DFT results

We ran GAM on Pb₃Co₂ (P3̄m1) (remark: doubtful: it relaxed to a cell whose proportions differ from the given one's by over 8%) and found that its enthalpy of formation is 0.6 eV/atom. We ran PET-OMAD-S (machine-learned potential) on MgCd5ZnTe7 (R3m) and found that its enthalpy of formation is -0.4 eV/atom. When Pb₃Sr₄O₁₀ (I4/mmm) is calculated with PBEsol, the enthalpy of formation is -1.9 eV/atom. We ran PBEsol on PtPdMg₄Ba₂ (Pm) and found that its enthalpy of formation is -0.5 eV/atom.